crystal & symmetry & system & method & remark & result \\
\hline
Cs2Ac2ZrSe6 & C2/m & Ba on Cs's site & r2SCAN+rVV10 with HSE06 band edges & further charges may be stable & full width at half maximum of the emission band at 300 K for hole capture at charge 0 0.34 eV \\
perovskite KMgF3 & Pm-3m & S on F's site & DD-RSH-CAM & further charges may be stable & (0/−) defect level above the top of the valence band 8.39 eV; (0/−) defect level below the bottom of the conduction band 5.64 eV \\